Calculated properties

formula, system, method, remark, result
a free-standing (-111) film of 6 cation layers cut from monoclinic (P21/c) Hf0.5Zr0.5O2, "Hf and Zr in alternate planes, with 2 H2O taken up on each face, doped with 1 Sr for Hf and 1 O vacancy per 44 Å² cell, dopants in the middle layers", LDA on r2SCAN+rVV10 geometries, not checked against measurements; sensitive to the arrangement of H; its sign can depend on which middle layer the dopants took, vacuum-level shift on doping at the face where the level was initially higher minus that at the face where it was initially lower -0.10 eV
"freestanding HfO₂ membrane with (1̄11) faces and 6 cation layers, derived from the monoclinic P21/c polymorph", "bare, doped with 1 Be for Hf and 1 O vacancy per 44 Å² cell, dopants in the second cation layer", r2SCAN+rVV10, not checked against measurements; includes a move of the O vacancy to the surface, "vacuum-level step change ΔΔE_vac (doped minus undoped, dopant side minus opposite side) -0.33 eV"
vacuum-separated ZrO₂ (101) slab containing 6 cation planes and constructed from the tetragonal structure (space group P42/nmc), "indexed on a 3.6 × 3.6 × 5.2 Å cell, with 2 H2O taken up on each face, doped with 1 Al for Zr and 1 interstitial H per 45 Å² cell, dopants in the outermost cation layer", LDA on r2SCAN+rVV10 geometries, not checked against measurements; sensitive to the arrangement of H, "vacuum-level step change ΔΔE_vac (doped minus undoped, dopant side minus opposite side) 0.30 eV"
vacuum-separated Hf₀.₅Zr₀.₅O₂ (101) slab containing 6 cation planes and constructed from the tetragonal structure (space group P42/nmc), "indexed on a 3.6 × 3.6 × 5.2 Å cell, Hf and Zr in alternate planes, 1×2 cell, bare, doped with 2 Y for Hf and 1 O vacancy per 90 Å² cell, dopants in the middle layers", PBEsol on r2SCAN+rVV10 geometries, not checked against measurements; its sign can depend on which middle layer the dopants took, vacuum-level shift on doping at the face where the level was initially higher minus that at the face where it was initially lower 0.05 eV
unsupported (001) nanosheet comprising 6 cationic layers of orthorhombic Pca21-HfO₂, "polar axis c, 1×2 cell, with 2 × (OH⁻ added on the positive face and H⁺ added on the negative face), doped with 2 N for O and 1 O vacancy per 52 Å² cell, dopants in the outermost cation layer at the polarization's positive face", r2SCAN on r2SCAN+rVV10 geometries, not checked against measurements; includes a lasting rearrangement of the host; sensitive to the arrangement of H, dopant-induced shift in the vacuum-level step ΔE_vac (P+ surface minus P− surface) 0.16 eV
unsupported (001) nanosheet comprising 6 cationic layers of orthorhombic Pca21-Hf₀.₅Zr₀.₅O₂, "polar axis c, Hf and Zr in alternate planes, 1×2 cell, with 2 × (OH⁻ added on the positive face and H⁺ added on the negative face), doped with 1 La for Hf and 1 F for O per 53 Å² cell, dopants in the outermost cation layer at the polarization's negative face", LDA on r2SCAN+rVV10 geometries, not checked against measurements; sensitive to the arrangement of H, dopant-induced shift in the vacuum-level step ΔE_vac (P+ surface minus P− surface) -0.01 eV
unsupported (001) nanosheet comprising 6 cationic layers of orthorhombic Pca21-ZrO₂, "polar axis c, 1×2 cell, with 2 × (OH⁻ added on the positive face and H⁺ added on the negative face), doped with 2 Gd for Zr and 1 O vacancy per 53 Å² cell, dopants in the middle layers", PBEsol on r2SCAN+rVV10 geometries, not checked against measurements; the doped film is only metastable; includes a rearrangement of a face; sensitive to the arrangement of H; its sign can depend on which middle layer the dopants took, dopant-induced shift in the vacuum-level step ΔE_vac (P+ surface minus P− surface) -1.32 eV
vacuum-separated ZrO₂ (101) slab containing 6 cation planes and constructed from the tetragonal structure (space group P42/nmc), "indexed on a 3.6 × 3.6 × 5.2 Å cell, with 2 H2O taken up on each face, doped with 2 La for Zr and 1 O vacancy per 45 Å² cell, dopants in the second cation layer", r2SCAN+rVV10, not checked against measurements; includes a lasting rearrangement of the host; sensitive to the arrangement of H, "vacuum-level step change ΔΔE_vac (doped minus undoped, dopant side minus opposite side) -0.70 eV"